crystal; space group; method; formation energy [eV/atom]
InScP2; P4/mmm, No. 123; rVV10; -0.64